At the r²SCAN level, zinc-blende InP (space group F$\bar{4}$3m, cubic) (+2.4% biaxial strain parallel to (001)) shows an average electron effective mass of 0.07 mₑ. In experiments on unstrained InP (zincblende, F-43m), the electron mass is 0.077 m_e (300 K).

According to mBJ, PbSc$_{2}$B$_{2}$O$_{7}$ (space group R32, rhombohedral) (remark: doubtful) has an average electron effective mass of 4.83 mₑ.

According to PBEsol, MgZnW$_{2}$O$_{8}$ (magnesium zinc tungsten oxide) (space group P2, monoclinic) has an average electron effective mass of 1.73 mₑ.

At the PBE level, WMo$_{2}$S$_{4}$Se$_{2}$ (space group P3m1, trigonal) (uniaxial [1$\bar{1}$00] strain of +2.25%, laterally clamped) shows an average electron effective mass of 0.60 mₑ.

At the PBEsol level, Cd4SeTe3 (space group Pmm2) shows an average electron effective mass of 0.05 mₑ.

According to PBE, BaNbAsO$_{6}$ (space group P312, trigonal) has an average electron effective mass of 0.68 mₑ.

At the PBEsol level, Hf$_{2}$SiN$_{4}$ (space group Imma, orthorhombic) shows an average electron effective mass of 0.34 mₑ.

At the r²SCAN level, Ca2SbH (space group P-6m2) (at 6 GPa) shows an average electron effective mass of 1.07 mₑ.

At the r2SCAN+D3(BJ) level, Mg$_{4}$NPCl$_{2}$ (space group I$\bar{4}$m2, tetragonal) shows an average electron effective mass of 0.27 mₑ.

At the PBE+D3(BJ) level, Mo$_{4}$SSe$_{5}$Te$_{2}$ (space group Pm, monoclinic) (uniaxially strained by -1.5% along [010]) shows an average electron effective mass of 0.54 mₑ.

According to LDA, ordered AlAs$_{0.5}$Sb$_{0.5}$ (space group P$\bar{4}$m2, tetragonal) (uniaxially strained by -2% along [100]) has an average electron effective mass of 0.17 mₑ.

According to LDA, CdSnO$_{2}$ (cadmium tin oxide) (space group P4/nmm, tetragonal) (1 GPa) has an average electron effective mass of 0.47 mₑ.

At the PW91 level, ordered W$_{0.75}$Mo$_{0.25}$O$_{3}$ (space group I4mm, tetragonal) (-2% biaxial strain parallel to (001)) (remark: doubtful: the gap is so narrow that the bands may be inverted) shows an average electron effective mass of 0.23 mₑ.

At the GFN1-xTB (tight binding) level, MoSSe (space group P$\bar{6}$m2, hexagonal) (uniaxially strained by -0.5% along [11$\bar{2}$0]) shows an average electron effective mass of 0.81 mₑ.

At the TPSS level, an ultrathin sheet of ordered In$_{0.75}$Ga$_{0.25}$Te shows an average electron effective mass of 0.17 mₑ.

According to PBEsol, Pb$_{3}$SnHf$_{2}$O$_{9}$ (lead tin hafnium oxide) (space group P4/mmm, tetragonal) (remark: doubtful) has an average electron effective mass of 0.28 mₑ.

According to GLLB-SC, NaScHf$_{2}$O$_{6}$ (sodium scandium hafnium oxide) (space group I$\bar{4}$2m, tetragonal) (16 GPa) (remark: doubtful) has an average electron effective mass of 3.74 mₑ.

At the LDA level, Zn$_{4}$GeSiO$_{8}$ (space group I$\bar{4}$, tetragonal) shows an average electron effective mass of 0.30 mₑ.

At the r²SCAN level, YIn3Ga2N6 (space group P3m1) shows an average electron effective mass of 0.27 mₑ.

At the LAK level, ordered In$_{0.75}$Al$_{0.25}$As (space group Pm, monoclinic) shows an average electron effective mass of 0.06 mₑ.

According to PBEsol, ordered Sc$_{0.6}$In$_{0.4}$N (space group I4/mmm, tetragonal) (remark: doubtful: the gap is so narrow that the bands may be inverted) has an average electron effective mass of 0.24 mₑ.

At the PBEsol level, ordered Ba0.5Sr0.5HfO3 (space group P4/mmm, tetragonal) (+2% uniaxial deformation along [001]) shows an average electron effective mass of 0.47 mₑ.

At the r²SCAN level, SrAl$_{2}$TiO$_{6}$ (strontium aluminum titanium oxide) (space group R32, rhombohedral) shows an average electron effective mass of 1.52 mₑ.

According to RPBE, Sr3MgNb2O9 (space group P-3m1) (-0.5% uniaxial strain along [11-20]) has an average electron effective mass of 0.70 mₑ.

At the PBE level, ordered Hf$_{0.5}$Zr$_{0.5}$O$_{2}$ (space group P$\bar{4}$m2, tetragonal) shows an average electron effective mass of 0.88 mₑ.

At the GFN1-xTB (tight binding) level, HfSi$_{5}$N$_{8}$ (space group I$\bar{4}$, tetragonal) shows an average electron effective mass of 4.35 mₑ.

According to r²SCAN, Cd$_{4}$Si$_{3}$GeN$_{8}$ (space group P1, triclinic) (in the Zn$_{4}$Si$_{3}$GeN$_{8}$ lattice) has an average electron effective mass of 0.35 mₑ.

At the PBE level, an ultrathin sheet of ordered GeSe$_{0.25}$S$_{1.75}$ (in the Sn$_{4}$SeS$_{7}$ lattice) shows an average electron effective mass of 0.38 mₑ.

At the r²SCAN level, ordered CdS$_{0.6}$Se$_{0.4}$ (space group Cm, monoclinic) (-3% biaxial strain parallel to (001)) shows an average electron effective mass of 0.12 mₑ.

According to PBE+D3(BJ), Sn$_{5}$ZnO$_{6}$ (tin zinc oxide) (space group Pmm2, orthorhombic) has an average electron effective mass of 0.48 mₑ.

According to PBE, W2MoO9 (space group Cmmm) (+1.6% biaxial strain in the (100) plane, other dimensions held) (remark: doubtful: the gap is so narrow that the bands may be inverted) has an average electron effective mass of 0.23 mₑ.

At the r²SCAN level, Li$_{8}$PbO$_{6}$ (lithium lead oxide) (space group R$\bar{3}$, rhombohedral) (2.5 GPa) shows an average electron effective mass of 0.79 mₑ.